When rhombohedral Ag3RhNb2S6 (R-3m, no. 166) is calculated with r2SCAN, the average electron effective mass is 0.51 m_0.